First-principles data

Sb on Si's site with added H near the interface of nitrided SiO2 on the polar faces of 4H-SiC, 3.1 Å from interface 1 into the 4H-SiC, Si-face (0001) 4H-SiC in contact with nitrided SiO2 | HISS (remark: one site in one model; a metastable level in HSE06; its depth differs with its charge; the same calculation in HSE06 missed its lab check) | (+2/+1) charge transition level above the VBM of 4H-SiC 1.45 eV | (+1/0) charge transition level above the VBM of 4H-SiC 1.54 eV